{"formula": "Tl2SeI2Br4", "sg": "I4/m", "xc": "r2SCAN+rVV10", "ΔEf [eV/atom]": -0.5}
{"formula": "YAl", "sg": "Cmcm", "xc": "r2SCAN", "ΔEf [eV/atom]": -0.5}
{"formula": "Sr2Pd3ZnAl4", "sg": "P-4m2", "xc": "r2SCAN", "ΔEf [eV/atom]": -0.6}
{"formula": "Ba2Au3InSn4", "sg": "P-4m2", "xc": "r2SCAN", "ΔEf [eV/atom]": -0.6}
{"formula": "Y3Ag2Sn", "sg": "Cmmm", "xc": "r2SCAN", "ΔEf [eV/atom]": -0.5}
{"formula": "CrNi6Rh", "sg": "Fmmm", "xc": "r2SCAN", "ΔEf [eV/atom]": 0.0}
{"formula": "BaMgS2", "sg": "Pmmn", "xc": "r2SCAN+rVV10", "ΔEf [eV/atom]": -2.1}
{"formula": "RuPt5", "sg": "C2/m", "xc": "r2SCAN", "ΔEf [eV/atom]": 0.0}